GaCsH4 (F-43m) / DFT-LDA / V/N 17.6 Å³/atom